Crystal & Space group & Case & Functional & Remark & Result \\
\hline
Sc$_6$CoSe$_2$ & #189 & - & SevenNet-0 (machine-learned potential) & - & volume 19.6 Å³/atom \\
Mo3VS3Se5 & P3m1 & - & GAM & doubtful: it includes the strain energy of another functional's geometry & energy of formation -0.33 eV/atom \\
Rb$_2$VBr$_5$ & #107 & under uniaxial strain of -1.6% in the [001] direction & DFT-r2SCAN & - & spin polarisation near the Fermi level 100 %; largest spin moment on one atom 1.968 μB; energy relative to the unstrained cell 0.276 meV/atom; uniaxial stress, positive in tension -0.135 GPa \\
Cd$_5$HgO$_6$ & #12 & +1.6% (001) biaxial strain, out-of-plane dimension fixed & DFT-r2SCAN & - & mean distance to the nearest neighbour 2.364 Å; shortest distance from Cd to its first shell of neighbours 2.328 Å; longest distance from Cd to its first shell of neighbours 2.418 Å \\